Computed values

Q: What does transition-state theory on rev-vdW-DF2//r2SCAN+rVV10 (no better than guessing on published processes) give for the initial uptake of tricarbonyl(trimethylenemethane)ruthenium after the inhibitor aniline (100 Pa; a full layer wherever it stays) on clean Ru(0001) vs. amorphous SiO2 with 4.1 OH/nm² (precursor at 10 Pa) (remark: this method missed its lab check on sticking probabilities; first steps on ideal surfaces, not a film's selectivity; one patch of a glass that a learned potential made; the reference surface relaxed to a lower form; the slab has a lower form; this approach missed its lab check on selectivity; uptake on Ru(0001) may be too high)?
A: The base-10 logarithm of the uptake rate on Ru(0001) relative to SiO2 at 150 °C is 8.7.